Computed values

formula	space group	system	functional	density of electronic states g(E) within roughly 0.4 eV on either side of the Fermi level [states/eV per atom]
ZnRh2Mg2	P4/mbm	neutral Mg_{i} defect, 40-atom cell	DFT-LDA	0.387
Ru2TaMg	Fm-3m	-	HSE	0.535